Simulation summary

When the (001) surface of NaCaPr6Ni16In16 (C2/m) is calculated with r2SCAN meta-GGA, the adsorption energy of whole CO in r2SCAN is -1.49 eV. When CsSc₅Zr₂Te₁₂ (C2/m) is calculated with r²SCAN+rVV10, the formation energy is -1.33 eV/atom. When Sc₃NiSi₃ (C2/m) is calculated with r2SCAN meta-GGA, the net magnetic moment is 0.00 μB/atom. When WRu₂Ir (Cmcm) is calculated with r2SCAN meta-GGA, the density is 16.96 g/cm³, the energy above competing phases is -16 meV/atom, the cohesive energy is 7.16 eV/atom and the states at Fermi level is 0.65 per eV per atom.